Computed values

Ti3S4Te2 (C2/m) was studied in M06-SX, where its DOS near E$_{F}$ (about ±0.4 eV) equals 0.101 states/eV per atom. Within r2SCAN, substitutional cobalt on the platinum site (site 1 of 3) in Sr$_{2}$HfPt$_{4}$Ge$_{3}$ (C222, #21) (site fraction 1/12) is found to have a DOS near E$_{F}$ (about ±0.4 eV) of 0.502 states/eV per atom, a spin polarization near the Fermi level of 2.03 %, a net μ$_{spin}$ per cell of 1.644 Bohr magnetons and a largest local magnetic moment (spin contribution) of 1.524 Bohr magnetons.